Simulation summary

r2SCAN+rVV10 gives the reaction O-[C4H12NSi]* + HfCpCl3 → O-Hf(C5H5)Cl2* + [C4H12NSi]Cl (HfCpCl3 = trichloro(cyclopentadienyl)hafnium) at a full inhibitor layer of bis(dimethylamino)dimethylsilane (bound by SiMe2(NMe2)2 + H* → SiC4H12N* + C2H7N; 2.1 per nm²), less one molecule per cell, on amorphous SiO2 with 4.1 OH per nm² (1.45 nm² cell) (remark: not checked against measurements; one patch of a glass that a learned potential made; the reference layer relaxed to a lower form; the slab has a lower form) a TS energy relative to separated reactants of 1.06 eV, an E$_{a}$ from the adsorbed state of 1.78 eV, an adsorbed-product state energy with respect to the isolated reactants of 0.08 eV and a ΔE$_{rxn}$ (separated reactants → separated products) of 0.33 eV. r2SCAN+rVV10 predicts that the reaction N-H* + HfCp(NMe2)3 → N-Hf(C5H5)(NMe2)2* + HNMe2 (HfCp(NMe2)3 = (cyclopentadienyl)tris(dimethylamido)hafnium) on a-Si$_{3}$N$_{4}$ (F: 4.3 nm⁻², NH: 4.3 nm⁻²) (1.16 nm² cell) (remark: this method missed its lab check on barriers; crowded by its periodic images; its edge-sharing tetrahedra may be unusually reactive; one patch of a glass that a learned potential made; other bonds change too; the slab has a lower form) has a TS energy relative to separated reactants of -0.45 eV. rev-vdW-DF2//r2SCAN+rVV10 predicts that the reaction TaCl5 → TaCl4* + Cl* at a full inhibitor layer of aniline (bound by aniline → C6H6N* + ½ H2; 1.9 per nm²) on Ru(0001) (clean surface) (1.57 nm² cell) (remark: not checked against measurements; a higher saddle may lie on the way; the inhibitors move aside, over an unknown barrier) has a TS energy relative to separated reactants of -2.08 eV, an E$_{a}$ from the adsorbed state of 0.13 eV and a ΔE$_{TS}$, inhibited minus uninhibited surface, each at its best site of 1.27 eV. optB88-vdW//r2SCAN+rVV10 predicts that the reaction MoCl5 → MoCl4* + Cl* at a full inhibitor layer of (dimethylamino)dimethyl(octyl)silane (bound by SiMe2(nOct)(NMe2) + H* → SiC10H23* + C2H7N; 2.7 per nm²), less one molecule per cell, on amorphous Al$_{2}$O$_{3}$ with 7.2 OH/nm² (1.11 nm² cell) (remark: not checked against measurements; energies may be too low, as the slab itself rearranged; from a constrained structure, not a true saddle; one patch of a glass that a learned potential made; the slab has a lower form; the top may be a constrained point on the way into the layer) has a TS energy relative to separated reactants of -0.77 eV and a ΔE$_{TS}$, inhibited minus uninhibited surface, each at its best site of 0.81 eV. r2SCAN+rVV10 predicts that the reaction [C2H5S]* + HfCl4 → Cl* + [C2H5S]HfCl3 at a full inhibitor layer of diethyl disulfide (bound by Et2S2 → 2 C2H5S*; 2.7 per nm²) on bare W(110) (1.48 nm² cell) (remark: not checked against measurements; from a constrained structure, not a true saddle) has a TS energy relative to separated reactants of 0.15 eV and an E$_{a}$ from the adsorbed state of 0.60 eV. optB88-vdW//r2SCAN+rVV10 gives the reaction MoF6 → MoF5* + F* (with one of the surface's O pulled off it and onto the Mo in the product's settled form) on amorphous HfO2 with 6.7 F per nm² (1.19 nm² cell) (remark: r2SCAN+rVV10 missed its lab check on barriers; one patch of a glass that a learned potential made; the slab has a lower form) a TS energy relative to separated reactants of -1.25 eV. r2SCAN+rVV10 predicts that the reaction Si-CH3 + HBr → Si-Br + CH4 of one molecule with one Si-CH3 bond in organosilicate glass (SiCOH) with CH3/Si = 2/3 (Si$_{27}$C$_{18}$O$_{45}$H$_{54}$ model) (at one 1.85 Å bond picked for a low product, with the attacked Si bonded to 3 O and 1 C, and the leaving C to 3 H and 1 Si at angles of 111°, 111° and 111° to the bond) (remark: barely checked against measurements; the glass is a bond-switching model; probably about 0.2 eV too low, to judge by coupled cluster on molecules) has a transition-state energy relative to the gas-phase molecule and pristine glass of 1.50 eV and an activation energy E$_{a}$ from the lowest-energy pre-reaction state at the bond of 1.61 eV. rev-vdW-DF2//r2SCAN+rVV10 gives the reaction HfCp(NMe2)3 → C11H22HfN3* + H* (by C-H scission; HfCp(NMe2)3 = (cyclopentadienyl)tris(dimethylamido)hafnium) at a full inhibitor layer of 1,2,4-triazole (bound by triazole → C2H2N3* + ½ H2; 5.4 per nm²) on Cu(111) (clean surface) (1.48 nm² cell) (remark: not checked against measurements; an unconfirmed saddle; the inhibitors move aside, over an unknown barrier) a TS energy relative to separated reactants of 0.22 eV, an E$_{a}$ from the adsorbed state of 1.41 eV and a ΔE$_{TS}$, inhibited minus uninhibited surface, each at its best site of 0.56 eV.